First-principles data

We ran r²SCAN+rVV10 on monoclinic (P21/c) HfO2 with Bi on 12.5% of the cation sites and compensating vacancies on 3.12% of the O sites (stress-free, one quasi-random Hf28Bi4O62 cell) and found that its mean Bader charge on Bi atoms is 1.97 e, its mean Bader charge on Hf atoms is 2.72 e and its mean Bader charge on O atoms is -1.35 e.
We ran r²SCAN+rVV10 on the P21/c monoclinic phase of HfO2 with Bi dopants at 6.25% of cation sites and charge-neutralizing O vacancies at 1.56% of sites (stress-free, one quasi-random Hf30Bi2O63 cell) and found that its mean Bader charge on Bi atoms is 1.99 e, its mean Bader charge on Hf atoms is 2.72 e and its mean Bader charge on O atoms is -1.36 e.